Simulation summary

ScAgCuIn (F-43m, No. 216) by r2SCAN => length of lattice vector a 6.566 angstrom, D_calc 7.771 g cm⁻³, average nearest-neighbor distance ⟨d_NN⟩ 2.843 angstrom, minimum interatomic distance 2.843 angstrom
Li4MoO5 (P-1, No. 2), P_O (site 2 of 5), substitution level 1/20 by r2SCAN => length of lattice vector a 5.086 angstrom, b-axis lattice constant 5.168 angstrom, c 8.052 angstrom, average of the 6 shortest interatomic distances from the doping site 2.427 angstrom, relative variation of the volume per atom 7.086 %
MgLaCu2Al (I-4m2, No. 119), Ba_La, substitution level 1/5 by r2SCAN => length of lattice vector a 4.225 angstrom, c 11.29 angstrom, average of the 16 shortest interatomic distances from the doping site 3.422 angstrom, relative variation of the volume per atom 1.872 %
orthorhombic AgAlO2, Pb_Ag, substitution level 1/8 by r2SCAN => length of lattice vector a 5.433 angstrom, b-axis lattice constant 7.082 angstrom, c 5.440 angstrom, average of the 4 shortest interatomic distances from the doping site 2.480 angstrom, relative variation of the volume per atom 2.770 %
LaScO3 (P-6m2, No. 187) by HSE06 => length of lattice vector a 5.961 angstrom, c 3.003 angstrom, D_calc 4.166 g cm⁻³, average nearest-neighbor distance ⟨d_NN⟩ 2.217 angstrom, minimum interatomic distance 2.170 angstrom [experimental value: LaScO3 (perovskite, Pnma): density 5.786 g/cm³ (from unit-cell volume)]
Ba2LaAg5S6 (C2/m, No. 12), O_S (next to 5 Ag), substitution level 1/12 by r2SCAN => length of lattice vector a 13.93 angstrom, b-axis lattice constant 4.239 angstrom, c 11.31 angstrom, relative variation of the volume per atom -1.057 %
Mn4FeNi15 (P4/mmm, No. 123), Co_Ni (site 4 of 6), 6.67% Co-doped by PBEsol => length of lattice vector a 3.492 angstrom, c 17.56 angstrom, average of the 12 shortest interatomic distances from the doping site 2.470 angstrom, relative variation of the volume per atom -0.340 %
Mg3Ir2RhIn3 (P-62m, No. 189) by r2SCAN => length of lattice vector a 7.657 angstrom, c 3.142 angstrom, D_calc 9.417 g cm⁻³, average nearest-neighbor distance ⟨d_NN⟩ 2.762 angstrom, minimum interatomic distance 2.705 angstrom
Hf3Fe4In (C2/m, No. 12) by r2SCAN => length of lattice vector a 7.611 angstrom, b-axis lattice constant 4.392 angstrom, c 7.606 angstrom, D_calc 12.10 g cm⁻³, average nearest-neighbor distance ⟨d_NN⟩ 2.647 angstrom, mean interatomic distance between hafnium and its 8 nearest neighbouring atoms 2.682 angstrom
CoPt3 (Pm-3m, No. 221), Ti_Co, substitution level 1/8 by PBEsol => length of lattice vector a 3.840 angstrom, average of the 12 shortest interatomic distances from the doping site 2.721 angstrom, relative variation of the volume per atom 0.759 %
Pt3Al (Pm-3m, No. 221), Na_Al, substitution level 1/8 by r2SCAN => length of lattice vector a 3.896 angstrom, average of the 12 shortest interatomic distances from the doping site 2.801 angstrom, relative variation of the volume per atom 0.558 %
Ti2Si3C5 (Imm2, No. 44) by r2SCAN => length of lattice vector a 3.152 angstrom, b-axis lattice constant 16.34 angstrom, c 4.427 angstrom
V4CuTe8 (F-43m, No. 216) by r2SCAN => length of lattice vector a 10.98 angstrom, D_calc 6.454 g cm⁻³, average nearest-neighbor distance ⟨d_NN⟩ 2.622 angstrom, minimum interatomic distance 2.559 angstrom
Y8Pt3PSe4 (R-3m, No. 166), Pb_Pt, substitution level 1/6 by r2SCAN => length of lattice vector a 8.118 angstrom, c 20.82 angstrom, average of the 6 shortest interatomic distances from the doping site 2.991 angstrom, relative variation of the volume per atom 1.680 %
orthorhombic perovskite YGaO3, Ge_Ga, substitution level 1/8 by r2SCAN => length of lattice vector a 5.568 angstrom, b-axis lattice constant 7.578 angstrom, c 5.271 angstrom, average of the 6 shortest interatomic distances from the doping site 2.019 angstrom, relative variation of the volume per atom 1.291 %
MnFeAs (P-62m, No. 189), Ge_As (next to 6 Fe and 3 Mn), substitution level 1/9 by PBEsol => length of lattice vector a 6.272 angstrom, c 3.287 angstrom, average of the 9 shortest interatomic distances from the doping site 2.393 angstrom, relative variation of the volume per atom 0.201 %
Ru4Ir (P-6m2, No. 187), Co_Ru (site 4 of 5), 12.5% Co-doped by r2SCAN => length of lattice vector a 2.704 angstrom, c 21.28 angstrom, average of the 12 shortest interatomic distances from the doping site 2.633 angstrom, relative variation of the volume per atom -1.615 %
L21 TiCu2Al, Ni_Cu, substitution level 1/16 by r2SCAN => length of lattice vector a 5.971 angstrom, average of the 8 shortest interatomic distances from the doping site 2.560 angstrom, relative variation of the volume per atom -0.455 %
Sn3Ge7Si6 (Cm, No. 8) by r2SCAN => length of lattice vector a 26.72 angstrom, b-axis lattice constant 4.065 angstrom, c 7.049 angstrom
CsTiO6I (C2, No. 5) by r2SCAN => length of lattice vector a 5.188 angstrom, b-axis lattice constant 8.985 angstrom, c 6.761 angstrom, D_calc 4.254 g cm⁻³, average nearest-neighbor distance ⟨d_NN⟩ 2.026 angstrom, mean interatomic distance between cesium and its 6 nearest neighbouring atoms 3.067 angstrom
Mn2Fe2CoNi11 (Pmmm) by PBEsol => length of lattice vector a 3.491 angstrom, b-axis lattice constant 6.983 angstrom, c 7.032 angstrom
CaSeO4 (Cmce, No. 64), Te_Se, substitution level 1/4 by HSE06 => length of lattice vector a 7.269 angstrom, b-axis lattice constant 14.57 angstrom, c 6.545 angstrom, average of the 4 shortest interatomic distances from the doping site 1.803 angstrom, relative variation of the volume per atom 3.104 %
Ir4Ni (C2/m, No. 12) by PBEsol => length of lattice vector a 8.435 angstrom, b-axis lattice constant 3.768 angstrom, c 5.963 angstrom
Au2CuIn2Sn (P-4m2, No. 115), Pd_Cu, substitution level 1/4 by r2SCAN => length of lattice vector a 4.550 angstrom, c 6.406 angstrom, average of the 4 shortest interatomic distances from the doping site 2.836 angstrom, relative variation of the volume per atom 0.337 %